| compound | case | theory | remark | initial-state In 1s binding-energy shift (relative to its element's mean in the defect-free film) [eV] | initial-state In 1s binding-energy shift (relative to the same atom without the defect) [eV] |
|---|---|---|---|---|---|
| a-InGaZnO (In:Ga:Zn = 2:2:1) | In atom (bonded to 5 O; 2.42 Å from the defect) at interstitial H (charge +1; as a hydroxyl; nearest metals Zn at 2.4 Å, In at 2.4 Å, Zn at 2.6 Å, Ga at 2.7 Å and Zn at 2.9 Å) | DFT (r2SCAN) | not checked against measurements; a learned potential made the glass; without the cell's charged background, about 0.2 eV higher per unit of positive charge; with the core hole its sign may differ | 0.58 | 0.18 |
| a-InGaZnO (In:Ga:Zn = 2:1:2) | In atom (bonded to 5 O; to 6 O without the defect; 3.62 Å from the defect) at an O vacancy holding one H (charge -1; as H on metal; the missing O was bonded to 2 In and 2 Zn; nearest metals In at 2.2 Å, In at 2.2 Å, Zn at 2.5 Å, Zn at 2.9 Å and Zn at 3.0 Å) | DFT (r2SCAN) | not checked against measurements; a learned potential made the glass; it may ionize in a larger cell; metals trap two of the electrons, and in HSE06 such forms are almost never as stable as charge +1; includes a lasting rearrangement of the glass; without the cell's charged background, about 0.2 eV higher per unit of positive charge; with the core hole its sign may differ | 0.01 | 0.01 |
| a-InGaZnO (In:Ga:Zn = 10:1:1) | In atom (bonded to 6 O; 2.91 Å from the defect) at interstitial H (charge +1; as a hydroxyl; nearest metals Zn at 2.2 Å, In at 2.6 Å, In at 2.7 Å, In at 2.8 Å and In at 2.9 Å) | DFT (r2SCAN) | not checked against measurements; a learned potential made the glass; without the cell's charged background, about 0.2 eV higher per unit of positive charge; with the core hole its sign may differ | 0.09 | 0.35 |
| amorphous In-Ga-Zn oxide (In:Ga:Zn = 5:1:6) | In atom (bonded to 6 O; to 5 O without the defect; 3.46 Å from the defect) at interstitial H (charge -1; as a hydroxyl; nearest metals Zn at 2.4 Å, Zn at 2.5 Å, Zn at 2.5 Å, Ga at 2.7 Å and In at 2.8 Å) | DFT (r2SCAN) | not checked against measurements; a learned potential made the glass; it may ionize in a larger cell; metals trap two of the electrons, and in HSE06 such forms are almost never as stable as charge +1; includes a lasting rearrangement of the glass; without the cell's charged background, about 0.2 eV higher per unit of positive charge; with the core hole its sign may differ | 0.36 | 0.26 |
| low-density amorphous InGaZnO4 (5.24 g/cm³) | In atom (bonded to 5 O; 3.66 Å from the defect) at interstitial H (charge +1; as a hydroxyl; nearest metals Ga at 2.4 Å, Zn at 2.5 Å, Ga at 2.7 Å, Ga at 3.4 Å and Zn at 3.5 Å) | DFT (r2SCAN) | not checked against measurements; a learned potential made the glass; without the cell's charged background, about 0.2 eV higher per unit of positive charge; with the core hole its sign may differ | 0.45 | 0.14 |
| non-crystalline In-Ga oxide of metal composition In:Ga = 2:1 | In atom (with a share of the trapped electrons; neighbours O at 2.08, 2.13, 2.19, 2.29 and 2.42 Å; nearest metal In at 3.03 Å; 2.13 Å from the defect) at an O vacancy (charge 0; the missing O was bonded to 4 In; nearest metals In at 1.9 Å, In at 2.1 Å, In at 2.2 Å, In at 2.6 Å and In at 3.6 Å) | DFT (r2SCAN) | not checked against measurements; a learned potential made the glass; it may ionize in a larger cell; with the core hole its sign may differ | 0.22 | 0.45 |
| amorphous In-Ga-Zn oxide (In:Ga:Zn = 3:1:1) | In atom (bonded to 6 O; 3.77 Å from the defect) at an O vacancy holding one H (charge -1; as H on metal; the missing O was bonded to 2 In and 1 Ga; nearest metals Ga at 1.9 Å, In at 2.2 Å, In at 2.5 Å, In at 3.5 Å and In at 3.7 Å) | DFT (r2SCAN) | not checked against measurements; a learned potential made the glass; it may ionize in a larger cell; metals trap two of the electrons, and in HSE06 such forms are almost never as stable as charge +1; without the cell's charged background, about 0.2 eV higher per unit of positive charge; with the core hole its sign may differ | 0.06 | -0.17 |
| non-crystalline In-Zn oxide of metal composition In:Zn = 1:2 | In atom (bonded to 5 O; 2.72 Å from the defect) at an O vacancy holding one H (charge +1; as H on metal; the missing O was bonded to 3 In and 1 Zn; nearest metals Zn at 2.1 Å, In at 2.1 Å, In at 2.6 Å, In at 3.1 Å and In at 3.2 Å) | DFT (r2SCAN) | not checked against measurements; a learned potential made the glass; without the cell's charged background, about 0.2 eV higher per unit of positive charge; with the core hole its sign may differ | 0.09 | 0.08 |
| amorphous In-Ga-Zn oxide (In:Ga:Zn = 3:2:1) | In atom (with a share of the trapped electrons; neighbours O at 2.13, 2.16, 2.22 and 2.26 Å; nearest metal In at 2.80 Å; 2.09 Å from the defect) at an O vacancy holding one H (charge -1; as H on metal; the missing O was bonded to 2 In and 2 Ga; nearest metals Ga at 2.0 Å, In at 2.1 Å, In at 2.2 Å, Ga at 2.2 Å and In at 3.5 Å) | DFT (r2SCAN) | not checked against measurements; a learned potential made the glass; metals trap two of the electrons, and in HSE06 such forms are almost never as stable as charge +1; without the cell's charged background, about 0.2 eV higher per unit of positive charge; with the core hole its sign may differ | 0.10 | 0.13 |
| In2O3 in the amorphous state | In atom (bonded to 6 O; 2.64 Å from the defect) at interstitial H (charge -1; as a hydroxyl; nearest metals In at 2.6 Å, In at 2.7 Å, In at 2.8 Å, In at 2.9 Å and In at 3.0 Å) | DFT (r2SCAN) | not checked against measurements; a learned potential made the glass; metals trap two of the electrons, and in HSE06 such forms are almost never as stable as charge +1; includes a lasting rearrangement of the glass; without the cell's charged background, about 0.2 eV higher per unit of positive charge; with the core hole its sign may differ | -0.18 | -0.17 |
| a-InGaZnO (In:Ga:Zn = 4:2:3) | In atom (bonded to 6 O; 2.68 Å from the defect) at interstitial H (charge -1; as a hydroxyl; nearest metals Zn at 2.6 Å, In at 2.6 Å, In at 2.7 Å, Ga at 2.8 Å and Ga at 3.1 Å) | DFT (r2SCAN) | not checked against measurements; a learned potential made the glass; it may ionize in a larger cell; metals trap two of the electrons, and in HSE06 such forms are almost never as stable as charge +1; without the cell's charged background, about 0.2 eV higher per unit of positive charge; with the core hole its sign may differ | -0.18 | 0.22 |
| non-crystalline In-Ga oxide of metal composition In:Ga = 3:1 | In atom (neighbours O at 2.14, 2.20, 2.21, 2.33, 2.41 and 2.48 Å; H at 1.84 Å; nearest metal In at 3.33 Å; 1.84 Å from the defect) at interstitial H (charge -1; as H on metal; nearest metals In at 1.8 Å, In at 2.0 Å, Ga at 2.8 Å, In at 3.0 Å and Ga at 3.7 Å) | DFT (r2SCAN) | not checked against measurements; a learned potential made the glass; usually not the lowest form at this charge; without the cell's charged background, about 0.2 eV higher per unit of positive charge; with the core hole its sign may differ | -0.08 | 0.05 |
| non-crystalline In-Zn oxide of metal composition In:Zn = 1:1 | In atom (bonded to 6 O; 3.81 Å from the defect) at interstitial H (charge -1; as a hydroxyl; nearest metals Zn at 2.4 Å, Zn at 2.5 Å, In at 2.5 Å, In at 2.6 Å and In at 2.7 Å) | DFT (r2SCAN) | not checked against measurements; a learned potential made the glass; it may ionize in a larger cell; metals trap two of the electrons, and in HSE06 such forms are almost never as stable as charge +1; includes a lasting rearrangement of the glass; without the cell's charged background, about 0.2 eV higher per unit of positive charge; with the core hole its sign may differ | -0.18 | 0.03 |
| a-InGaZnO (In:Ga:Zn = 2:1:3) | In atom (bonded to 6 O; 3.62 Å from the defect) at an O vacancy (charge 0; the missing O was bonded to 1 In and 2 Zn; nearest metals In at 1.2 Å, Zn at 2.3 Å, Zn at 2.4 Å, In at 3.0 Å and Zn at 3.1 Å) | DFT (r2SCAN) | not checked against measurements; a learned potential made the glass; includes a lasting rearrangement of the glass; with the core hole its sign may differ | 0.14 | 0.32 |
| a-InGaZnO (In:Ga:Zn = 2:1:1) | In atom (bonded to 5 O; to 6 O without the defect; 2.34 Å from the defect) at an O vacancy holding one H (charge +1; as H on metal; the missing O was bonded to 2 In and 2 Zn; nearest metals Zn at 1.8 Å, Zn at 2.0 Å, In at 2.3 Å, In at 2.6 Å and Ga at 3.4 Å) | DFT (r2SCAN) | not checked against measurements; a learned potential made the glass; without the cell's charged background, about 0.2 eV higher per unit of positive charge; with the core hole its sign may differ | 0.43 | 0.52 |
| a-InGaZnO (In:Ga:Zn = 4:1:1) | In atom (bonded to 6 O; 3.33 Å from the defect) at an O vacancy holding one H (charge +1; as H on metal; the missing O was bonded to 1 In and 2 Ga; nearest metals Ga at 1.8 Å, In at 2.3 Å, Ga at 2.7 Å, In at 3.6 Å and In at 3.6 Å) | DFT (r2SCAN) | not checked against measurements; a learned potential made the glass; without the cell's charged background, about 0.2 eV higher per unit of positive charge; with the core hole its sign may differ | 0.59 | 0.01 |